DFT results

r2SCAN run on orthorhombic TiWB (Cmcm, no. 63) finished: volumetric mass density = 10.96 g/cm3, E_hull (compound itself excluded from the hull) = 6 meV/atom, cohesive energy E_c = 6.88 eV atom⁻¹, DOS(E_F) = 0.45 per eV per atom
r2SCAN run on cubic W24Mo7Sb (Fm-3m, no. 225) finished: volumetric mass density = 16.94 g/cm3, cohesive energy E_c = 7.23 eV atom⁻¹, DOS(E_F) = 0.34 per eV per atom